We ran PBE+U on Ca2InVO6 (space group C2/m) and found that its energy of formation is -2.7 eV/atom.
We ran MACE-MPA-0 (machine-learned potential) on Ge<sub>3</sub>Si<sub>2</sub>C (space group Imm2, No. 44) (at 10 GPa) (remark: doubtful: it relaxed to a cell whose proportions differ from the given one's by over 8%) and found that its volume is 16 Å³/atom.